{"compound": "a-InGaZnO (In:Ga:Zn = 3:1:1)", "system": "O atom (bonded to 2 In and 1 Ga; 3.82 Å from the defect) at an O vacancy with one H 3.6 Å away (charge -1; as H on metal; the missing O was bonded to 2 In and 1 Zn; the metals nearest to the vacant site are In at 1.6 Å, In at 2.1 Å, In at 2.2 Å, Zn at 2.6 Å and Zn at 3.1 Å)", "method": "r2SCAN", "remark": "not checked against measurements; a learned potential made the glass; it may ionize in a larger cell; metals trap two of the electrons, and in HSE06 such forms are almost never as stable as charge +1; without the cell's charged background, about 0.2 eV higher per unit of positive charge; with the core hole its sign may differ", "initial-state chemical shift of the O 1s binding energy from its mean in the defect-free film [eV]": 0.26, "change in the atom's initial-state O 1s binding energy on introducing the defect [eV]": 0.22}
{"compound": "amorphous oxide of In and Ga in the atomic ratio 1:1", "system": "O atom (bonded to 2 In and 1 Ga; 2.87 Å from the defect) at an O vacancy (charge +2; the missing O was bonded to 2 In and 1 Ga; nearest metals In at 2.3 Å, In at 2.4 Å, Ga at 3.3 Å, In at 3.4 Å and In at 3.6 Å)", "method": "r2SCAN", "remark": "not checked against measurements; a learned potential made the glass; without the cell's charged background, about 0.2 eV higher per unit of positive charge; with the core hole its sign may differ", "initial-state chemical shift of the O 1s binding energy from its mean in the defect-free film [eV]": 0.12, "change in the atom's initial-state O 1s binding energy on introducing the defect [eV]": 0.30}
{"compound": "a-InGaZnO (In:Ga:Zn = 1:3:2)", "system": "O atom (bonded to 2 Ga and 2 Zn; to 2 Ga and 1 Zn without the defect; 2.80 Å from the defect) at an O vacancy with one H 3.6 Å away (charge -1; as H on metal; the missing O was bonded to 1 Ga and 3 Zn; the metals nearest to the vacant site are Zn at 1.2 Å, Ga at 1.6 Å, Zn at 2.4 Å, Ga at 3.0 Å and Ga at 3.5 Å)", "method": "r2SCAN", "remark": "not checked against measurements; a learned potential made the glass; metals trap two of the electrons, and in HSE06 such forms are almost never as stable as charge +1; without the cell's charged background, about 0.2 eV higher per unit of positive charge; with the core hole its sign may differ", "initial-state chemical shift of the O 1s binding energy from its mean in the defect-free film [eV]": 0.59, "change in the atom's initial-state O 1s binding energy on introducing the defect [eV]": 0.38}
{"compound": "a-InGaZnO (In:Ga:Zn = 2:1:2)", "system": "O atom (bonded to 4 Zn; 3.47 Å from the defect) at an O vacancy holding one H (charge -1; as H on metal; the missing O was bonded to 1 Ga and 3 Zn; nearest metals Zn at 1.7 Å, Ga at 2.1 Å, Zn at 2.5 Å, Zn at 2.8 Å and In at 2.8 Å)", "method": "r2SCAN", "remark": "not checked against measurements; a learned potential made the glass; it may ionize in a larger cell; metals trap two of the electrons, and in HSE06 such forms are almost never as stable as charge +1; without the cell's charged background, about 0.2 eV higher per unit of positive charge; with the core hole its sign may differ", "initial-state chemical shift of the O 1s binding energy from its mean in the defect-free film [eV]": 0.08, "change in the atom's initial-state O 1s binding energy on introducing the defect [eV]": -0.08}
{"compound": "a-InGaZnO (In:Ga:Zn = 2:1:3)", "system": "O atom (bonded to 2 In, 1 Ga and 1 Zn; 2.22 Å from the defect) at interstitial H (charge +1; as a hydroxyl; nearest metals Zn at 2.4 Å, In at 2.5 Å, Zn at 2.7 Å, In at 2.7 Å and Ga at 3.0 Å)", "method": "r2SCAN", "remark": "not checked against measurements; a learned potential made the glass; includes a lasting rearrangement of the glass; without the cell's charged background, about 0.2 eV higher per unit of positive charge; with the core hole its sign may differ", "initial-state chemical shift of the O 1s binding energy from its mean in the defect-free film [eV]": 0.36, "change in the atom's initial-state O 1s binding energy on introducing the defect [eV]": -0.15}
{"compound": "amorphous oxide of In and Zn in the atomic ratio 1:5", "system": "O atom (bonded to 4 Zn; 2.79 Å from the defect) at an O vacancy holding one H (charge -1; as H on metal; the missing O was bonded to 4 Zn; nearest metals Zn at 1.9 Å, Zn at 1.9 Å, Zn at 2.0 Å, Zn at 2.5 Å and In at 3.0 Å)", "method": "r2SCAN", "remark": "not checked against measurements; a learned potential made the glass; it may ionize in a larger cell; metals trap two of the electrons, and in HSE06 such forms are almost never as stable as charge +1; without the cell's charged background, about 0.2 eV higher per unit of positive charge; with the core hole its sign may differ", "initial-state chemical shift of the O 1s binding energy from its mean in the defect-free film [eV]": 0.28, "change in the atom's initial-state O 1s binding energy on introducing the defect [eV]": -0.01}
{"compound": "amorphous oxide of In and Zn in the atomic ratio 1:3", "system": "O atom (bonded to 1 In and 3 Zn; 2.90 Å from the defect) at an O vacancy (charge +2; the missing O was bonded to 1 In and 3 Zn; nearest metals Zn at 2.1 Å, Zn at 2.1 Å, In at 2.5 Å, Zn at 2.8 Å and In at 3.3 Å)", "method": "r2SCAN", "remark": "not checked against measurements; a learned potential made the glass; without the cell's charged background, about 0.2 eV higher per unit of positive charge; with the core hole its sign may differ", "initial-state chemical shift of the O 1s binding energy from its mean in the defect-free film [eV]": 0.21, "change in the atom's initial-state O 1s binding energy on introducing the defect [eV]": 0.05}
{"compound": "a-InGaZnO (In:Ga:Zn = 3:2:1)", "system": "O atom (bonded to 3 In and 1 Ga; 3.08 Å from the defect) at interstitial H (charge -1; as a hydroxyl; nearest metals Ga at 2.3 Å, In at 2.3 Å, In at 2.6 Å, In at 2.9 Å and Ga at 2.9 Å)", "method": "r2SCAN", "remark": "not checked against measurements; a learned potential made the glass; it may ionize in a larger cell; metals trap two of the electrons, and in HSE06 such forms are almost never as stable as charge +1; without the cell's charged background, about 0.2 eV higher per unit of positive charge; with the core hole its sign may differ", "initial-state chemical shift of the O 1s binding energy from its mean in the defect-free film [eV]": -0.21, "change in the atom's initial-state O 1s binding energy on introducing the defect [eV]": -0.14}
{"compound": "amorphous oxide of In and Ga in the atomic ratio 2:1", "system": "O atom (bonded to 2 In and 2 Ga; 2.38 Å from the defect) at interstitial H (charge -1; as H on metal; nearest metals Ga at 1.7 Å, In at 2.2 Å, In at 2.8 Å, Ga at 2.9 Å and Ga at 3.1 Å)", "method": "r2SCAN", "remark": "not checked against measurements; a learned potential made the glass; the structure isn't a minimum in HSE06; usually not the lowest form at this charge; without the cell's charged background, about 0.2 eV higher per unit of positive charge; with the core hole its sign may differ", "initial-state chemical shift of the O 1s binding energy from its mean in the defect-free film [eV]": -0.03, "change in the atom's initial-state O 1s binding energy on introducing the defect [eV]": 0.04}
{"compound": "a-InGaZnO (In:Ga:Zn = 5:1:6)", "system": "O atom (bonded to 2 In and 1 Ga; 3.74 Å from the defect) at an O vacancy holding one H (charge -1; as H on metal; the missing O was bonded to 4 In; nearest metals In at 1.5 Å, In at 2.1 Å, In at 2.2 Å, In at 2.5 Å and Zn at 3.7 Å)", "method": "r2SCAN", "remark": "not checked against measurements; a learned potential made the glass; it may ionize in a larger cell; metals trap two of the electrons, and in HSE06 such forms are almost never as stable as charge +1; without the cell's charged background, about 0.2 eV higher per unit of positive charge; with the core hole its sign may differ", "initial-state chemical shift of the O 1s binding energy from its mean in the defect-free film [eV]": -0.11, "change in the atom's initial-state O 1s binding energy on introducing the defect [eV]": -0.31}
{"compound": "amorphous oxide of In and Ga in the atomic ratio 1:2", "system": "O atom (bonded to 3 In and 1 Ga; 3.40 Å from the defect) at an O vacancy (charge 0; the missing O was bonded to 2 In and 1 Ga; nearest metals In at 1.8 Å, Ga at 1.8 Å, In at 2.5 Å, Ga at 3.6 Å and Ga at 3.6 Å)", "method": "r2SCAN", "remark": "not checked against measurements; a learned potential made the glass; with the core hole its sign may differ", "initial-state chemical shift of the O 1s binding energy from its mean in the defect-free film [eV]": 0.15, "change in the atom's initial-state O 1s binding energy on introducing the defect [eV]": 0.02}
{"compound": "amorphous oxide of Ga and Zn in the atomic ratio 1:1", "system": "O atom (bonded to 1 Ga and 2 Zn; 3.67 Å from the defect) at an O vacancy (charge +2; the missing O was bonded to 4 Zn; nearest metals Zn at 1.8 Å, Zn at 2.1 Å, Zn at 2.4 Å, Zn at 2.5 Å and Ga at 3.0 Å)", "method": "r2SCAN", "remark": "not checked against measurements; a learned potential made the glass; without the cell's charged background, about 0.2 eV higher per unit of positive charge; with the core hole its sign may differ", "initial-state chemical shift of the O 1s binding energy from its mean in the defect-free film [eV]": -0.28, "change in the atom's initial-state O 1s binding energy on introducing the defect [eV]": -0.14}
{"compound": "amorphous oxide of Ga and Zn in the atomic ratio 2:1", "system": "O atom (bonded to 3 Ga; 3.26 Å from the defect) at interstitial H (charge +1; as a hydroxyl; nearest metals Zn at 2.3 Å, Ga at 2.4 Å, Zn at 2.8 Å, Ga at 3.0 Å and Ga at 3.1 Å)", "method": "r2SCAN", "remark": "not checked against measurements; a learned potential made the glass; without the cell's charged background, about 0.2 eV higher per unit of positive charge; with the core hole its sign may differ", "initial-state chemical shift of the O 1s binding energy from its mean in the defect-free film [eV]": 0.03, "change in the atom's initial-state O 1s binding energy on introducing the defect [eV]": 0.05}
{"compound": "amorphous In-Ga-Zn oxide (In:Ga:Zn = 1:3:6)", "system": "O atom (neighbours Ga at 1.86 Å (which has 4 O), Ga at 1.88 Å (4 O), Zn at 2.02 Å (4 O), Zn at 2.18 Å (4 O); H at 2.25 Å; 2.25 Å from the defect) at interstitial H (charge -1; as H on metal; nearest metals Zn at 1.7 Å, Ga at 1.9 Å, Zn at 2.1 Å, Ga at 2.4 Å and Zn at 2.9 Å)", "method": "r2SCAN", "remark": "not checked against measurements; a learned potential made the glass; usually not the lowest form at this charge; without the cell's charged background, about 0.2 eV higher per unit of positive charge; with the core hole its sign may differ", "initial-state chemical shift of the O 1s binding energy from its mean in the defect-free film [eV]": 0.63, "change in the atom's initial-state O 1s binding energy on introducing the defect [eV]": -0.52}
{"compound": "a-InGaZnO (In:Ga:Zn = 1:4:1)", "system": "O atom (bonded to 1 In and 2 Ga; 2.74 Å from the defect) at an O vacancy holding one H (charge +1; as H on metal; the missing O was bonded to 3 Ga and 1 Zn; nearest metals Ga at 1.8 Å, Ga at 2.0 Å, Ga at 2.4 Å, Zn at 2.6 Å and Ga at 3.6 Å)", "method": "r2SCAN", "remark": "not checked against measurements; a learned potential made the glass; without the cell's charged background, about 0.2 eV higher per unit of positive charge; with the core hole its sign may differ", "initial-state chemical shift of the O 1s binding energy from its mean in the defect-free film [eV]": -0.12, "change in the atom's initial-state O 1s binding energy on introducing the defect [eV]": 0.04}
{"compound": "amorphous oxide of In and Ga in the atomic ratio 1:5", "system": "O atom (bonded to 1 In and 3 Ga; 2.81 Å from the defect) at an O vacancy with one H 2.2 Å away (charge -1; as H on metal; the missing O was bonded to 3 Ga; the metals nearest to the vacant site are Ga at 1.5 Å, Ga at 1.6 Å, Ga at 2.2 Å, In at 3.2 Å and Ga at 3.4 Å)", "method": "r2SCAN", "remark": "not checked against measurements; a learned potential made the glass; metals trap two of the electrons, and in HSE06 such forms are almost never as stable as charge +1; without the cell's charged background, about 0.2 eV higher per unit of positive charge; with the core hole its sign may differ", "initial-state chemical shift of the O 1s binding energy from its mean in the defect-free film [eV]": 0.09, "change in the atom's initial-state O 1s binding energy on introducing the defect [eV]": -0.09}
{"compound": "amorphous oxide of In and Zn in the atomic ratio 5:1", "system": "O atom (bonded to 3 In; 3.27 Å from the defect) at interstitial H (charge +1; as a hydroxyl; nearest metals Zn at 2.5 Å, In at 2.6 Å, In at 2.6 Å, In at 3.0 Å and Zn at 3.2 Å)", "method": "r2SCAN", "remark": "not checked against measurements; a learned potential made the glass; without the cell's charged background, about 0.2 eV higher per unit of positive charge; with the core hole its sign may differ", "initial-state chemical shift of the O 1s binding energy from its mean in the defect-free film [eV]": -0.39, "change in the atom's initial-state O 1s binding energy on introducing the defect [eV]": 0.10}
{"compound": "a-InGaZnO (In:Ga:Zn = 2:3:1)", "system": "O atom (bonded to 3 In and 1 Zn; to 2 In and 1 Zn without the defect; 3.04 Å from the defect) at interstitial H (charge -1; as a hydroxyl; nearest metals Ga at 2.3 Å, In at 2.8 Å, In at 2.8 Å, In at 2.9 Å and Ga at 2.9 Å)", "method": "r2SCAN", "remark": "not checked against measurements; a learned potential made the glass; metals trap two of the electrons, and in HSE06 such forms are almost never as stable as charge +1; includes a lasting rearrangement of the glass; without the cell's charged background, about 0.2 eV higher per unit of positive charge; with the core hole its sign may differ", "initial-state chemical shift of the O 1s binding energy from its mean in the defect-free film [eV]": 0.27, "change in the atom's initial-state O 1s binding energy on introducing the defect [eV]": -0.05}
{"compound": "amorphous Ga-Zn oxide (Ga:Zn = 5:1)", "system": "O atom (bonded to 2 Ga and 1 Zn; 3.98 Å from the defect) at interstitial H (charge +1; as a hydroxyl; nearest metals Ga at 2.3 Å, Zn at 2.3 Å, Ga at 2.7 Å, Ga at 3.0 Å and Ga at 3.6 Å)", "method": "r2SCAN", "remark": "not checked against measurements; a learned potential made the glass; without the cell's charged background, about 0.2 eV higher per unit of positive charge; with the core hole its sign may differ", "initial-state chemical shift of the O 1s binding energy from its mean in the defect-free film [eV]": -0.23, "change in the atom's initial-state O 1s binding energy on introducing the defect [eV]": 0.01}
{"compound": "a-InGaZnO (In:Ga:Zn = 3:1:2)", "system": "O atom (bonded to 1 In and 2 Ga; 2.88 Å from the defect) at an O vacancy holding one H (charge -1; as H on metal; the missing O was bonded to 1 In, 1 Ga and 2 Zn; nearest metals Ga at 2.0 Å, Zn at 2.1 Å, Zn at 2.1 Å, In at 2.5 Å and Ga at 3.3 Å)", "method": "r2SCAN", "remark": "not checked against measurements; a learned potential made the glass; it may ionize in a larger cell; metals trap two of the electrons, and in HSE06 such forms are almost never as stable as charge +1; without the cell's charged background, about 0.2 eV higher per unit of positive charge; with the core hole its sign may differ", "initial-state chemical shift of the O 1s binding energy from its mean in the defect-free film [eV]": 0.21, "change in the atom's initial-state O 1s binding energy on introducing the defect [eV]": -0.06}
{"compound": "amorphous oxide of Ga and Zn in the atomic ratio 1:5", "system": "O atom (bonded to 2 Ga and 1 Zn; 3.19 Å from the defect) at an O vacancy (charge +2; the missing O was bonded to 2 Ga and 1 Zn; nearest metals Ga at 2.1 Å, Zn at 2.6 Å, Zn at 3.0 Å, Ga at 3.3 Å and Zn at 3.4 Å)", "method": "r2SCAN", "remark": "not checked against measurements; a learned potential made the glass; without the cell's charged background, about 0.2 eV higher per unit of positive charge; with the core hole its sign may differ", "initial-state chemical shift of the O 1s binding energy from its mean in the defect-free film [eV]": 0.26, "change in the atom's initial-state O 1s binding energy on introducing the defect [eV]": 0.13}
{"compound": "amorphous oxide of In and Zn in the atomic ratio 1:2", "system": "O atom (bonded to 1 In and 3 Zn; 2.49 Å from the defect) at interstitial H (charge -1; as a hydroxyl; nearest metals Zn at 2.4 Å, Zn at 2.4 Å, Zn at 2.4 Å, Zn at 2.4 Å and In at 2.5 Å)", "method": "r2SCAN", "remark": "not checked against measurements; a learned potential made the glass; it may ionize in a larger cell; metals trap two of the electrons, and in HSE06 such forms are almost never as stable as charge +1; without the cell's charged background, about 0.2 eV higher per unit of positive charge; with the core hole its sign may differ", "initial-state chemical shift of the O 1s binding energy from its mean in the defect-free film [eV]": -0.28, "change in the atom's initial-state O 1s binding energy on introducing the defect [eV]": -0.10}
{"compound": "amorphous oxide of Ga and Zn in the atomic ratio 1:2", "system": "O atom (bonded to 1 Ga and 2 Zn; 3.93 Å from the defect) at an O vacancy (charge +2; the missing O was bonded to 1 Ga and 2 Zn; nearest metals Zn at 2.3 Å, Zn at 2.6 Å, Ga at 2.9 Å, Zn at 3.1 Å and Zn at 3.1 Å)", "method": "r2SCAN", "remark": "not checked against measurements; a learned potential made the glass; without the cell's charged background, about 0.2 eV higher per unit of positive charge; with the core hole its sign may differ", "initial-state chemical shift of the O 1s binding energy from its mean in the defect-free film [eV]": 0.22, "change in the atom's initial-state O 1s binding energy on introducing the defect [eV]": 0.01}
{"compound": "a-InGaZnO (In:Ga:Zn = 10:1:1)", "system": "O atom (bonded to 4 In; 3.72 Å from the defect) at interstitial H (charge -1; as a hydroxyl; nearest metals In at 2.4 Å, In at 2.7 Å, In at 2.8 Å, Ga at 2.9 Å and In at 3.4 Å)", "method": "r2SCAN", "remark": "not checked against measurements; a learned potential made the glass; the structure isn't a minimum in HSE06; it may ionize in a larger cell; metals trap two of the electrons, and in HSE06 such forms are almost never as stable as charge +1; includes a lasting rearrangement of the glass; without the cell's charged background, about 0.2 eV higher per unit of positive charge; with the core hole its sign may differ", "initial-state chemical shift of the O 1s binding energy from its mean in the defect-free film [eV]": 0.37, "change in the atom's initial-state O 1s binding energy on introducing the defect [eV]": 0.03}
{"compound": "amorphous oxide of In and Zn in the atomic ratio 2:1", "system": "O atom (bonded to 2 In and 2 Zn; 3.53 Å from the defect) at an O vacancy holding one H (charge +1; as H on metal; the missing O was bonded to 4 In; nearest metals In at 2.1 Å, In at 2.2 Å, In at 2.4 Å, In at 2.8 Å and Zn at 3.7 Å)", "method": "r2SCAN", "remark": "not checked against measurements; a learned potential made the glass; the structure isn't a minimum in HSE06; without the cell's charged background, about 0.2 eV higher per unit of positive charge; with the core hole its sign may differ", "initial-state chemical shift of the O 1s binding energy from its mean in the defect-free film [eV]": 0.18, "change in the atom's initial-state O 1s binding energy on introducing the defect [eV]": -0.05}
{"compound": "amorphous InGaZnO4 with a low mass density of 4.75 g cm⁻³", "system": "O atom (bonded to 1 In and 3 Zn; to 1 In and 2 Zn without the defect; 3.37 Å from the defect) at two interstitial H from a split H2 (charge 0; as one H on metal and a hydroxyl; the metals nearest to either H are Zn at 1.9 Å, In at 1.9 Å, Ga at 2.4 Å, In at 2.5 Å and Zn at 3.2 Å)", "method": "r2SCAN", "remark": "not checked against measurements; a learned potential made the glass; with the core hole its sign may differ", "initial-state chemical shift of the O 1s binding energy from its mean in the defect-free film [eV]": -0.01, "change in the atom's initial-state O 1s binding energy on introducing the defect [eV]": 0.07}
{"compound": "a-InGaZnO (In:Ga:Zn = 1:2:1)", "system": "O atom (bonded to 2 In and 1 Ga; 3.01 Å from the defect) at an O vacancy holding one H (charge +1; as H on metal; the missing O was bonded to 2 In and 1 Ga; nearest metals Ga at 1.9 Å, In at 2.3 Å, In at 2.3 Å, Zn at 3.0 Å and In at 3.7 Å)", "method": "r2SCAN", "remark": "not checked against measurements; a learned potential made the glass; without the cell's charged background, about 0.2 eV higher per unit of positive charge; with the core hole its sign may differ", "initial-state chemical shift of the O 1s binding energy from its mean in the defect-free film [eV]": -0.03, "change in the atom's initial-state O 1s binding energy on introducing the defect [eV]": 0.27}
{"compound": "a-InGaZnO (In:Ga:Zn = 1:1:2)", "system": "O atom (bonded to 1 Ga and 2 Zn; 2.07 Å from the defect) at interstitial H (charge +1; as a hydroxyl; nearest metals Ga at 2.4 Å, Zn at 2.5 Å, Ga at 2.7 Å, Zn at 2.8 Å and In at 2.9 Å)", "method": "r2SCAN", "remark": "not checked against measurements; a learned potential made the glass; without the cell's charged background, about 0.2 eV higher per unit of positive charge; with the core hole its sign may differ", "initial-state chemical shift of the O 1s binding energy from its mean in the defect-free film [eV]": 0.38, "change in the atom's initial-state O 1s binding energy on introducing the defect [eV]": 0.45}